First-principles data

- Pd2Ni2GeSi3 (space group Pm): SevenNet-l3i5 (machine-learned potential) compression modulus 150 GPa
- monoclinic InS (space group C2/m): PET-OMat-S+D3(BJ) (machine-learned potential) compression modulus 37 GPa
- cubic Ge3P4 (space group Fd-3m): DFT-PBE compression modulus 74 GPa
- monoclinic LuO7Si2Y (space group C2): MACE-MPA-0 (machine-learned potential) compression modulus 142 GPa